Within r²SCAN+U, KMnO2 [Pmc21] is found to have a computed min. direct gap of 2.45 eV.
Li4GeO3(O2) [Pmn21] was studied in HSE06, where its computed min. direct gap equals 3.08 eV.
Within HSE06, BaPH [P21/m] is found to have a computed min. direct gap of 1.44 eV.
Rb2PdBrF3 [#38] was studied in HSE06, where its computed min. direct gap equals 2.99 eV.